{"compound": "MgScAu2Si2", "space_group": "P-6m2", "system": "(11-20) surface, 8.4 Å film", "method": "HSEsol+SOC", "remark": "doubtful: it includes the strain energy of another functional's geometry", "surface energy σ [J/m^2]": 1.59}
{"compound": "La5Mg4Ca", "space_group": "P4/mmm, tetragonal", "method": "r²SCAN", "cell volume per atom [Å³/atom]": 33.4}